DFT results

Formula; Case; Functional; Remark; Result
an isolated pair of neutral Zn and Hg atoms; lowest electronic state found, head-on collision, by centre-of-mass energy; scalar-relativistic ωB97M-V; not checked against measurements; "internuclear separation at closest approach for E = 1 eV 2.281 Å; internuclear separation at closest approach for E = 3 eV 2.002 Å; internuclear separation at closest approach for E = 10 eV 1.703 Å; internuclear separation at closest approach for E = 30 eV 1.438 Å; internuclear separation at closest approach for E = 100 eV 1.158 Å; internuclear separation at closest approach for E = 300 eV 0.909 Å"
isolated neutral P–Hf atom pair; lowest state found, head-on (180° c.m. scattering), c.m. energies; scalar-relativistic CCSD(T); "not checked against measurements; lacks spin-orbit coupling, which matters here; less sure, as one determinant describes the pair poorly"; internuclear separation at closest approach for E = 30 eV 1.313 Å
isolated neutral Ca–Mn atom pair; lowest state found, head-on (180° c.m. scattering), c.m. energies; scalar-relativistic MP2; "not checked against measurements; far from CCSD(T), as second order isn't enough"; "internuclear separation at closest approach for E = 10 eV 1.393 Å; internuclear separation at closest approach for E = 30 eV 1.158 Å"
an isolated pair of neutral Ge and Pd atoms; lowest electronic state found, head-on collision, by centre-of-mass energy; scalar-relativistic LDA; not checked against measurements; "internuclear separation at closest approach for E = 1 eV 1.679 Å; internuclear separation at closest approach for E = 3 eV 1.626 Å; internuclear separation at closest approach for E = 10 eV 1.502 Å; internuclear separation at closest approach for E = 30 eV 1.327 Å; internuclear separation at closest approach for E = 100 eV 1.096 Å; internuclear separation at closest approach for E = 300 eV 0.865 Å"